{"compound": "Al adlayer on the Rh(111) surface", "system": "supercell area of 1.01 nm²", "method": "RPBE//rev-vdW-DF2", "remark": "not checked against measurements", "mean formation energy per adsorbate under Al-rich conditions (μ_Al of the bulk solid) at 1.0 nm⁻² [eV]": -0.75, "mean formation energy per adsorbate under Al-rich conditions (μ_Al of the bulk solid) at 7.9 nm⁻² [eV]": -1.00, "mean formation energy per adsorbate under Al-rich conditions (μ_Al of the bulk solid) at 9.9 nm⁻² [eV]": -1.03, "mean formation energy per adsorbate under Al-rich conditions (μ_Al of the bulk solid) at 11.9 nm⁻² [eV]": -1.03, "mean formation energy per adsorbate under Al-rich conditions (μ_Al of the bulk solid) at 13.9 nm⁻² [eV]": -0.95, "mean formation energy per adsorbate under Al-rich conditions (μ_Al of the bulk solid) at 15.9 nm⁻² [eV]": -0.86}
{"compound": "HfO2", "space_group": "#29", "system": "point defect Ti(Hf)", "method": "DD-RSH-CAM", "remark": "this method missed its lab check on levels", "FWHM at 300 K of the luminescence from hole capture by a centre of charge -1 [eV]": 0.71}
{"compound": "F-covered Mo(110) (0.9 F atoms per nm² on the terrace)", "system": "etch step *MoF4 + *F → MoF5(g) (the Mo is an adatom, and takes F from the terrace), 1.12 nm² supercell", "method": "RPBE//r2SCAN+rVV10", "remark": "not checked against measurements; the open-shell product is less sure", "reaction energy to the separated products [eV]": 3.07, "energy change on desorption of the gaseous product [eV]": 1.97, "desorption energy of the gaseous product from its lowest adsorbed form found [eV]": 2.61}
{"compound": "In-Zn-O in the amorphous phase (In:Zn at. ratio 1:2)", "system": "O atom (bonded to 1 In and 3 Zn; 3.23 Å from the defect) at interstitial H (charge -1; as a hydroxyl; nearest metals Zn at 2.3 Å, Zn at 2.6 Å, Zn at 2.6 Å, Zn at 2.6 Å and Zn at 2.7 Å)", "method": "r²SCAN", "remark": "not checked against measurements; a learned potential made the glass; it may ionize in a larger cell; metals trap two of the electrons, and in HSE06 such forms are almost never as stable as charge +1; without the cell's charged background, about 0.2 eV higher per unit of positive charge; with the core hole its sign may differ", "initial-state O 1s core-level binding energy shift relative to the O average in the defect-free film [eV]": -0.44, "initial-state chemical shift of the O 1s XPS binding energy from the same atom's defect-free value [eV]": -0.51}
{"compound": "third transition state in the aqueous cleavage of the Si-O bond of Si(OH)3-OH by HF", "system": "2 further explicit waters, etchant at 1 mol/L, associative path; at this point: Si-O breaks", "method": "B3LYP-D4/C-PCM", "Si-O bond distance (bond to the leaving group) [Å]": 2.262, "imaginary frequency (absolute value) [cm-1]": 149}
{"compound": "GaN", "space_group": "P63mc", "system": "ordered alloy with Fe on 1 of 8 Ga sites, wurtzite structure, neutral Ga7FeN8 cell of symmetry P3m1, in tension along [0001], other stresses relaxed", "method": "r²SCAN", "shortest interatomic distance d(Ga–N) at the highest stress for pairs that were neighbours before straining [Å]": 1.95, "max. Ga-N interatomic distance at max. stress (zero-strain neighbor list) [Å]": 2.26, "shortest interatomic distance d(Fe–N) at the highest stress for pairs that were neighbours before straining [Å]": 1.98, "max. Fe-N interatomic distance at max. stress (zero-strain neighbor list) [Å]": 2.19}
{"compound": "dried non-crystalline SiO2 with strained, surface-exposed Si and free OH at an areal density of 1.4 nm⁻²", "system": "Cl atom (in Cl5Ta; bonded to Ta; Cl-Ta 2.26 Å) of reacted TaCl5 (inserted into a surface Si-O bond), areal coverage of 0.69 per square nanometer", "method": "PBEsol ΔSCF on r2SCAN+rVV10 geometries", "remark": "not checked against measurements; one small patch, and a learned potential made the glass; the surface is metastable, as it has a lower form; other products may be lower", "shift in chlorine 2p3/2 binding energy from the average for nonequivalent chlorine atoms bonded to tantalum in TaCl5 vapor [eV]": -0.73}
{"compound": "Ru(Me-amd)2(CO)2 adsorbed on Ru(10-15) precovered with 5.9 CO per nm²", "system": "1.69 nm² cell, Me-amd: N,N'-dimethylacetamidinate", "method": "rev-vdW-DF2", "remark": "this method missed its lab check on clean surfaces; an adsorbed state may be short-lived", "adsorption energy penalty vs. the clean surface (positive = weaker binding) [eV]": 0.48}
{"compound": "In-Ga-O in the amorphous phase (In:Ga at. ratio 3:1)", "system": "O atom (bonded to 3 In; 3.07 Å from the defect) at an O vacancy holding one H (charge -1; as H on metal; the missing O was bonded to 2 In and 1 Ga; nearest metals In at 2.0 Å, In at 2.0 Å, In at 3.4 Å, In at 3.4 Å and In at 3.5 Å)", "method": "LAK on r2SCAN geometries", "remark": "such values missed their lab check; a learned potential made the glass; metals trap two of the electrons, and in HSE06 such forms are almost never as stable as charge +1", "¹⁷O NMR quadrupolar coupling parameter C_Q [MHz]": 5.07}
{"compound": "Ag", "space_group": "#225", "system": "off-center O on Ag's site", "method": "LAK + defect scattering theory", "residual resistivity per atomic percent in the dilute limit [μΩ cm per at.%]": 6.59}
{"compound": "aqueous conversion of [Cr(OH)(H2O)4]⁺ (square pyramidal, quintet) to [Cr(OH)(H2O)3]⁺ (square planar, quintet)", "system": "H₂O(l) used to balance the equation", "method": "ωB97M-V/SMD//B3LYP-D4 with no outer waters", "remark": "not checked against measurements", "ΔG° at 25 °C [kJ/mol]": 6.8}
{"compound": "tetragonal (P42/nmc) ZrO2 with Al on 6.25% of the cation sites and F on 3.12% of the anion sites", "system": "stress-free, one quasi-random Zr30Al2O62F2 cell", "method": "r2SCAN+rVV10", "Al effective coordination number": 4.5, "mean Al bond length [Å]": 1.850, "Zr effective coordination number": 6.5, "mean Zr bond length [Å]": 2.143, "O effective coordination number": 3.2, "mean O bond length [Å]": 2.118}